LiFeW2O8 [C2/c], neutral O vacancy (site 3 of 4), 48-atom cell | r²SCAN+rVV10 (remark: not the ground state) | net spin magnetic moment per cell 18 μB | highest spin magnetic moment among all atomic sites 3.865 μB
Al$_{6}$P$_{3}$As$_{2}$Sb [Cm], neutral Al vacancy defect (site 1 of 6), 36-atom cell | r2SCAN | net spin magnetic moment per cell 1 μB | highest spin magnetic moment among all atomic sites 0.144 μB
Co$_{2}$ZrP$_{2}$ [I4/mmm] | PBEsol | formation energy from the elements -1.06 eV/atom
Ga$_{2}$MgCa$_{5}$ [Fmmm], Cd-for-Ca substitution (14-fold site), 1 in 20 | HSE06 | density of states within about 0.4 eV of the Fermi energy 0.635 states/eV per atom
Cu$_{4}$Sc$_{3}$Si$_{4}$ [C2/m], neutral Si vacancy defect (3-fold site), 33-atom cell, from the pure elements | r²SCAN+rVV10 | ΔE$_{f}$ 3.09 eV
AlAg$_{2}$ZnBa$_{4}$ [Pmm2] | PET-OMat-S (machine-learned potential) | Debye characteristic temperature from elastic data 122.3 K
4Ha-tantalum(IV) selenide, S-for-Se substitution (site 1 of 4), 1 in 24 | r²SCAN+D3(BJ) | a-axis lattice constant 3.442 Å | lattice parameter c 25.62 Å | mean dopant–neighbour distance over the 3 closest atoms 2.465 Å | volume change per atom -0.399 %
ScCu2Ga3 [P6/mmm] | r²SCAN+SOC | V/N 15.3 Å3/atom
NiSr$_{2}$O$_{3}$Cl(100) [P4/nmm], 3.8 Å film | LDA | density of states within about 0.2 eV of the Fermi energy 0.427 states/eV per atom | spin polarization near the Fermi level -7.54 % | highest spin magnetic moment among all atomic sites 0.781 μB
MoK$_{3}$O$_{3}$F$_{3}$ [R3], Cl-for-O substitution, 1 in 12 | r2SCAN | calculated width of the largest electronic gap close to E$_{F}$ 2.965 eV | calculated occupied-unoccupied gap 1.262 eV
Pt$_{2}$IrTi [P4/mmm] | r²SCAN+SOC | density of states within about 0.4 eV of the Fermi energy 0.497 states/eV per atom
Y2ScZr3N6 [C2/m], (010) surface, 14.7 Å film | r²SCAN+SOC | vacuum work function 2.79 eV
ordered GaP$_{0.125}$As$_{0.875}$ [P2], Cd-for-Ga substitution (site 3 of 4), 1 in 16 | HSE06 (remark: doubtful: it includes the strain energy of another functional's geometry) | substitution energy E$_{sub}$ 1.59 eV
rutile (titanium(IV) oxide), (110) facet, 9.8 Å film | r2SCAN | ⟨d$_{NN}$⟩ 1.890 Å | film thickness measured between the outermost atomic centers 8.940 Å | minimum atomic pair distance r$_{min}$ 1.833 Å
Sc3CoAg2 [Cmmm], (010) surface, 13.7 Å film | r2SCAN | vacuum work function 3.41 eV
KAt (potassium astatide) [Fm$\bar{3}$m], (110) facet, 12.7 Å film | PET-MAD-S 1.6 (machine-learned potential) | γ$_{surf}$ 0.18 J m⁻²